| crystal | symmetry | system | functional | remark | result |
|---|---|---|---|---|---|
| monoclinic zirconium(IV) oxide | P2₁/c | titanium atom occupying a zirconium lattice site paired with an oxygen vacancy, charge 0, spin 1, on the O site with 3 Zr at a mean 2.09 Å, about C1 symmetry, nucleus: Ti with 6 O at 2.04 to 2.28 Å, part of the defect and with the most spin | DD-PBE0 on HSE06 geometries | transition-metal guests' couplings missed their lab check; the orbital term is left out, and may be large | axial ⁴⁷Ti hyperfine coupling b (A∥ = a + 2b) 8.41 MHz |
| amorphous phase of In-Ga-Zn-O with 4:1:1 cation stoichiometry | - | O atom (bonded to 4 In; 3.60 Å from the defect) at an O vacancy (charge 0; the missing O was bonded to 4 In; nearest metals In at 1.9 Å, In at 2.2 Å, In at 2.3 Å, In at 2.7 Å and In at 3.9 Å) | LAK on r2SCAN geometries | such values missed their lab check; a learned potential made the glass | quadrupole coupling C_Q of ¹⁷O -2.88 MHz |
| amorphous phase of In-Ga-Zn-O with 1:3:6 cation stoichiometry | - | Zn atom (bonded to 4 O at 1.92 to 2.04 Å), defect-free, quenched sample 5 | r²SCAN | such values missed their lab check; a learned potential made the glass | quadrupole coupling C_Q of ⁶⁷Zn 21.6 MHz; field-gradient asymmetry η 0.56 |
| fluorinated bixbyite Y₂O₃(111) with a bridging fluorine density of 3.1 × 10¹⁴ cm⁻² | - | C atom (in C5H7O2; bonded to O and 2 C; one of 2 alike) of reacted acetylacetone (enol) (split into C5H7O2 (on Y) and H (on O)), coverage 0.52 per nm² | PBEsol ΔSCF on r2SCAN+rVV10 geometries | its lab check passed, but had no case like this; other products may be lower; less sure, as electrons probably drifted into a level that the hole pulls down | core-level C 1s binding energy (from the vacuum level of the adsorbate-free surface, calibrated to one measured line) 291.77 eV |